Calculated properties

According to r²SCAN+SOC, Sc₃Fe₂Zn (P4/mmm) has an orbital moments (spins along c, Fe) of 0.047 μB and an orbital moments (spins along a, Fe) of 0.056 μB.
At the r²SCAN+SOC level, Sc2CrAl3 (P63/mmc) shows an orbital moments (spins along c, Sc) of 0.001 μB, an orbital moments (spins along c, Cr) of -0.014 μB, an orbital moments (spins along a, Sc) of 0.002 μB and an orbital moments (spins along a, Cr) of -0.011 μB.
At the r²SCAN+SOC level, scacchite (MnCl₂) shows an orbital moments (spins along c, Mn) of 0.005 μB and an orbital moments (spins along a, Mn) of 0.004 μB.
According to r²SCAN+SOC, Ni₂RhCu₂ (C2/m) has an orbital moments (spins along [1 0 0.30], Ni) of 0.062 μB, an orbital moments (spins along [1 0 0.30], Rh) of 0.061 μB and an orbital moments (spins along b, Rh) of 0.064 μB.
At the r²SCAN+SOC level, Ti₂MnAu (P4/mmm) shows an orbital moments (spins along c, Mn) of 0.011 μB, an orbital moments (spins along a, Ti) of -0.011 μB and an orbital moments (spins along a, Mn) of 0.008 μB.
According to r²SCAN+SOC, Rb₂VAs₂ (Ibam) has an orbital moments (spins along c, As) of 0.009 μB, an orbital moments (spins along [140], V) of -0.015 μB and an orbital moments (spins along [140], As) of 0.007 μB.
According to r²SCAN+SOC, Ag₃MnO₄ (C2/c) has an orbital moments (spins along [1 0 0.17], Mn) of -0.026 μB and an orbital moments (spins along b, Mn) of -0.019 μB.
According to r²SCAN+SOC, FeF₄ (P2₁2₁2₁) has an orbital moments (spins along c, Fe) of 0.004 μB and an orbital moments (spins along b, Fe) of 0.006 μB.
According to r²SCAN+SOC, Mn₂NiAl (I4̄m2) has an orbital moments (spins along a, Ni) of 0.016 μB.
According to r²SCAN+SOC, LaCo₅P₂ (Immm) has an orbital moments (spins along b, La) of -0.012 μB and an orbital moments (spins along a, La) of -0.011 μB.
According to r²SCAN+SOC, FeCo₇ (Fmmm) has an orbital moments (spins along a, Fe) of 0.056 μB and an orbital moments (spins along c, Fe) of 0.057 μB.
According to r²SCAN+SOC, C6H8MnO4S2 (P21212) has an orbital moments (spins along a, Mn) of 0.002 μB and an orbital moments (spins along c, Mn) of 0.002 μB.
At the r²SCAN+SOC level, LaCo3SiB (P6/mmm) shows an orbital moments (spins along a, Co) of 0.009 μB.
At the r²SCAN+SOC level, Ti2CoAs (P21/m) shows an orbital moments (spins along [0.88 −0.55 1], Co) of 0.023 μB and an orbital moments (spins along [0.17 1 0.13], Co) of 0.022 μB.
According to r²SCAN+SOC, VCrPd₆ (P4/mmm) has an orbital moments (spins along c, V) of 0.011 μB, an orbital moments (spins along c, Cr) of -0.001 μB, an orbital moments (spins along a, V) of 0.009 μB and an orbital moments (spins along a, Cr) of 0.005 μB.
At the r²SCAN+SOC level, Ba₆PtRu₂O₁₂Cl₂ (P3̄m1) shows an orbital moments (spins along [−0.06 −0.12 1], Pt) of 0.024 μB, an orbital moments (spins along [−0.06 −0.12 1], Ru) of -0.012 μB and an orbital moments (spins along a, Ru) of -0.021 μB.
At the r²SCAN+SOC level, Ti₂MnCo₉ (R3m) shows an orbital moments (spins along c, Mn) of 0.017 μB and an orbital moments (spins along a, Mn) of 0.014 μB.
According to r²SCAN+SOC, NbVB₄ (Immm) has an orbital moments (spins along [−0.79 1 0], Nb) of -0.002 μB, an orbital moments (spins along [−0.79 1 0], V) of -0.008 μB, an orbital moments (spins along [1 0.26 0], Nb) of -0.001 μB and an orbital moments (spins along [1 0.26 0], V) of -0.004 μB.
At the r²SCAN+SOC level, Sc6FeSb2 (P-62m) shows an orbital moments (spins along c, Fe) of 0.043 μB and an orbital moments (spins along a, Fe) of 0.043 μB.
According to r²SCAN+SOC, MnFePt₂ (Cmmm) has an orbital moments (spins along c, Mn) of 0.024 μB, an orbital moments (spins along c, Fe) of 0.038 μB, an orbital moments (spins along a, Mn) of 0.028 μB and an orbital moments (spins along a, Fe) of 0.054 μB.
At the r²SCAN+SOC level, CrRhPt (C2/m) shows an orbital moments (spins along [−0.02 1 −0.61], Cr) of 0.053 μB, an orbital moments (spins along [−0.02 1 −0.61], Rh) of 0.007 μB, an orbital moments (spins along [−0.07 1 0.39], Cr) of 0.046 μB and an orbital moments (spins along [−0.07 1 0.39], Rh) of 0.006 μB.
At the r²SCAN+SOC level, LaCo5 (Cmmm) shows an orbital moments (spins along c, La) of -0.023 μB and an orbital moments (spins along b, La) of -0.021 μB.
At the r²SCAN+SOC level, Nb5Mn4Fe (P4/mmm) shows an orbital moments (spins along a, Fe) of 0.032 μB.
According to r²SCAN+SOC, MnFeRuGe (F4̄3m) has an orbital moments (spins along [1 −1 1], Mn) of 0.024 μB, an orbital moments (spins along [1 −1 1], Fe) of 0.033 μB, an orbital moments (spins along [1 −1 1], Ge) of -0.003 μB, an orbital moments (spins along [110], Mn) of 0.024 μB, an orbital moments (spins along [110], Fe) of 0.043 μB and an orbital moments (spins along [110], Ge) of 0.001 μB.